Calculated properties

compound  symmetry  system  theory  result
Ag2Cs3Cl2Br3  I4/mmm, #139  +2% uniaxial strain along [110], other dimensions held  r2SCAN  lowest optical phonon at the zone centre (negative if imaginary) 16.11 cm⁻¹; mean electronic relative permittivity 2.853; long-wavelength refractive index (mean over directions) 1.689
Mg2CdHg2Te5  R3m  -  r2SCAN  mean electron effective mass 0.06 m_e